Simulation summary

Q: What does CCSD(T)//ωB97X-D3(BJ) give for the removal of CF3 from gaseous AlH(CF3) to leave AlH (remark: not checked against measurements)?
A: The bond dissociation energy (BDE) at 0 K is 1.86 eV.

Task: estimate the r2SCAN-D4//ωB97X-D3(BJ) result for the gas-phase dissociation GeMe2(iPr) → GeMe2 + iPr (remark: not checked against measurements; a structure keeps a stray imaginary mode).
Answer: bond dissociation energy (BDE) at 0 K 1.72 eV